Within PBEsol on HSE06 geometries, N on O's site next to Sn on Hf's site in monoclinic HfO2 in P21/c (charge 0, spin 1/2, on the O site with 3 Hf at a mean 2.08 Å, about C1 symmetry, nucleus: Hf with 6 O at 2.04 to 2.25 Å and 1 N at 2.19 Å, 2.19 Å from the atom with the most spin) (remark: this charge is never the stable one) is found to have a Voronoi spin population of the atom of -0.007 electrons.